Simulation summary

With r2SCAN, we obtain for a technetium dopant on a gallium site in ZnGaInO$_{4}$ (space group P2/m) (no cation disorder, net spin moment per supercell 2 μB in charge state +2 and 3 μB in charge state +1) (remark: this method missed its lab check) a transition level ε(2+/+) measured from the VBM of 1.30 eV and a transition level ε(2+/+) measured down from the CBM of 0.49 eV.